substrate-free HfO2 film with a thickness of 6 cation layers, cut parallel to the (001) plane of the polar Pca21 crystal, polar axis: c, cell: 1×2 (52 Å²), adsorbates per cell: 2 OH⁻ on the positive face and 2 H⁺ on the negative, doping per cell: 1 Ce_Hf, dopant position: outermost cation layer of the positive face | PBEsol on r²SCAN+rVV10 geometries (remark: not checked against measurements) | solution energy (taking up fluorite CeO2 and giving off monoclinic HfO2): -0.294 eV per Ce